PtTcO4 (space group I4_1md)
functional: r2SCAN
calculated bandgap energy: 0.0 eV

ScTiOsO6 (space group P321)
functional: r²SCAN+U
shear modulus of elasticity: 85 GPa
tensile modulus: 222 GPa

MgMnScO4 (space group R3m)
functional: r2SCAN
density: 3.97 g/cm^3
energy relative to competing phases: 33 meV atom⁻¹
atomisation energy per atom: 5.86 eV/atom

AgCo3Ru4O12 (space group Im-3)
functional: r2SCAN
density: 7.21 g/cm^3
energy relative to competing phases: 116 meV atom⁻¹
atomisation energy per atom: 4.89 eV/atom
density of states at the Fermi energy: 0.18 per eV per atom

Co15P49 (space group R-3)
functional: r2SCAN
calculated bandgap energy: 0.0 eV

RbPO3(021) surface (space group Cmcm)
functional: r2SCAN
remark: perhaps lowered by a distortion
E_surf: 0.4 J m-2

SrZnAl2S5 (space group P2_1/c)
functional: r2SCAN
E_form: -1.4 eV/atom

FeGaAlRhO6 (space group R3)
functional: r²SCAN+U
atomic volume: 10 A^3/atom

VMn4B3(211) surface (space group I4/mcm)
functional: r2SCAN
E_surf: 2.8 J m-2

ScMn (space group P4/mmm)
functional: r2SCAN
remark: the magnetic order is undecided
total magnetic moment per atom: 0.0 μB per atom

Bi2O3 (space group P6_4)
functional: DD-RSH-CAM with spin-orbit coupling
calculated DD-RSH-CAM minimum direct gap minus fundamental gap: 0.10 eV

Sr4O3 (space group P4mm)
functional: r2SCAN
density: 4.11 g/cm^3
energy relative to competing phases: 29 meV atom⁻¹
atomisation energy per atom: 4.77 eV/atom
density of states at the Fermi energy: 0.10 per eV per atom

HgNi3O4 (space group P63/mmc)
functional: r²SCAN+U
total magnetic moment per atom: 0.0 μB per atom

Sc3Sn4B (space group C2)
functional: r2SCAN
remark: the magnetic order is undecided
total magnetic moment per atom: 0.0 μB per atom

Ba2GaSe3 (space group C2)
functional: r2SCAN
calculated min. direct gap: 2.34 eV

SrCaZr2N2S2F2 (space group Pmm2)
functional: HSE06
calculated min. direct gap: 2.90 eV
calculated E_g (with SOC): 2.90 eV